First-principles data

Task: estimate the DFT-PBEsol result for a (010) slab of tantalum(V) oxide (Cmmm) (19.5 Å thick).
Answer: ionization potential (IP) 5.64 eV

Task: estimate the DFT-PBEsol result for the (11-20) surface of alpha-GeTe (R3m) (8.3 Å film).
Answer: ionization potential (IP) 4.60 eV

Q: What does DFT-PBEsol give for a free-standing 2D crystal of Cl₁₈Ge₂SiZn₃?
A: The ionization potential (IP) is 7.64 eV.

When CsPbBr3 (orthorhombic perovskite, Pnma) is measured, the ionisation energy is 5.3 eV (polycrystalline film, measured in air, photoelectron spectroscopy in air).
Q: What does DFT (LDA) give for a (010) slab of orthorhombic cesium lead tribromide (Pnma) (9.1 Å thick)?
A: The ionization potential (IP) is 5.88 eV.

Q: What does DFT-PBEsol give for a free-standing 2D crystal of As₂SSe₂?
A: The ionization potential (IP) is 5.41 eV.

Task: estimate the DFT-PBEsol result for the (100) surface of GaAl4Sb5 (Imm2) (8.7 Å film).
Answer: ionization potential (IP) 4.82 eV

Task: estimate the HSE06@PBE result for a film with its surfaces parallel to the (100) planes of ordered Mg₀.₅Zn₀.₅F₂ (approximately 13 Å in thickness, {110}-oriented with respect to the parent tetragonal axes).
Answer: ionization potential (IP) 10.86 eV

Task: estimate the DFT (LDA) result for a (100) slab of GePbSSe (Pmn2₁) (8.1 Å thick).
Answer: ionization potential (IP) 4.95 eV

Q: What does DFT-r2SCAN give for a (001) slab of ordered Hf₀.₅Ti₀.₅O₂ (P2/c) (7.6 Å thick)?
A: The ionization potential (IP) is 6.31 eV.

Q: What does PW91 give for a (110) slab of ordered In₀.₅Al₀.₅N (I4̄2d) (5.0 Å thick)?
A: The ionization potential (IP) is 5.06 eV.

Task: estimate the DFT-PBEsol result for a (001) slab of ordered Ge₀.₄Si₀.₆ (C2/m) (slab thickness 5.3 Å, H-passivated).
Answer: ionization potential (IP) 5.43 eV

Q: What does HSEsol give for a (112̄0) slab of ordered Mg₀.₂Zn₀.₈S (R3m) (5.8 Å thick)?
A: The ionization potential (IP) is 6.84 eV.

Task: estimate the PBEsol+D3(BJ) result for a free-standing 2D crystal of ordered InSe₀.₅S₀.₅ (P6₃mc) (layer count 1) (remark: doubtful).
Answer: ionization potential (IP) 6.31 eV

Q: What does PBE+D3 give for a free-standing 2D crystal of ordered In₀.₅Ga₀.₅Se (R3m) (4-layer slab) (remark: doubtful)?
A: The ionization potential (IP) is 5.59 eV.

Q: What does DFT (LDA) give for a free-standing 2D crystal of HfS₅SeSn₂ (Cm) (2-layer slab)?
A: The ionization potential (IP) is 6.25 eV.

Q: What does DFT-PBE give for a (110) slab of chalcopyrite-type ZGP (7.8 Å thick)?
A: The ionization potential (IP) is 5.33 eV.

Measurements on the (110) surface of GaAs (F-43m) find an ionisation energy of 5.5 eV (zinc blende, single crystal, (110) face, cleaved in UHV).
Task: estimate the PBEsol+D3(BJ) result for the (110) surface of zinc-blende GaAs (F-43m) (12.1 Å film).
Answer: ionization potential (IP) 4.87 eV

Q: What does r²SCAN+D4 give for a free-standing 2D crystal of Bi₂Sb₂Se₃Te₃ (Pm) (2-layer slab) (remark: doubtful)?
A: The ionization potential (IP) is 5.58 eV.

Task: estimate the DFT-PBEsol result for the neutral point defect Vac_{S} (site 1 of 3) in a sheet of ordered GaSe₀.₆₂₅S₀.₃₇₅ (32-atom host supercell).
Answer: ionization potential (IP) 5.62 eV

Q: What does DFT-PBE give for a free-standing 2D crystal of ordered W₀.₅Mo₀.₅S₂ (Pmma) (layer count 1)?
A: The ionization potential (IP) is 5.81 eV.

Task: estimate the r²SCAN+D3(BJ) result for a free-standing 2D crystal of SSeZr (P3m1) (3-layer slab) (remark: doubtful).
Answer: ionization potential (IP) 6.06 eV

Task: estimate the DFT-PBE result for a (100) slab of thallium gallium diselenide (I4/mcm) (3.9 Å thick).
Answer: ionization potential (IP) 5.47 eV

Q: What does DFT-PBEsol give for a (010) slab of ordered In₀.₅Ga₀.₅N (Cm) (6.7 Å thick)?
A: The ionization potential (IP) is 5.55 eV.

Q: What does PBE+D3 give for a (112̄0) slab of Al₄GaP₂Sb₃ (R3m) (4.2 Å thick)?
A: The ionization potential (IP) is 5.16 eV.